Task: estimate the r²SCAN result for Pd substituting for Sn in CaSnO3 (space group R-3) (1 in 8).
Answer: lattice parameter a 5.485 Å, c-axis lattice parameter 15.27 Å, average distance from the impurity site to the 6 nearest atoms 2.030 Å and relative variation of the volume per atom -0.789 %

Task: estimate the MACE-MPA-0 (machine-learned potential) result for tetragonal ordered MgGe₀.₅Si₀.₅N₂ (space group I4̄, tetragonal).
Answer: average volume per atom 11.5 Å³/atom

Q: What does r²SCAN give for a (110) slab of tetragonal ScY₂Mg (space group P4mm, tetragonal) (9.9 Å film)?
A: The surface energy is 1.01 J/m².

Q: What does HSE06 give for trigonal Ti₂NbSr₃O₉ (space group P3̄m1, trigonal)?
A: The average DOS within approximately ±0.4 eV of the Fermi level is 0.172 states/eV per atom.

Task: estimate the MACE-MPA-0+D3(BJ) (machine-learned potential) result for monoclinic PbLa₄GeI₄ (space group C2/m, monoclinic).
Answer: E_f -1.42 eV per atom

Q: What does r2SCAN+SOC give for the Y_Sc defect (site 1 of 2) in tetragonal Al₃GaSc₂N₆ (space group P4mm, tetragonal) (1 in 8)?
A: The substitutional energy is 1.99 eV.

Q: What does PBEsol give for a (100) slab of monoclinic Nb₂Ti₄CN₅ (space group C2/m, monoclinic) (4.5 Å film) (remark: doubtful)?
A: The average DOS within approximately ±0.2 eV of the Fermi level is 0.522 states/eV per atom.

Q: What does r²SCAN give for the Mn_Fe defect in orthorhombic Fe₂RbTe₃ (space group C222₁, orthorhombic) (1 in 8)?
A: The lattice parameter a is 10.35 Å, the unit cell dimension b is 12.77 Å, the c-axis lattice parameter is 6.066 Å, the average distance from the impurity site to the 7 nearest atoms is 2.821 Å and the relative variation of the volume per atom is 1.057 %.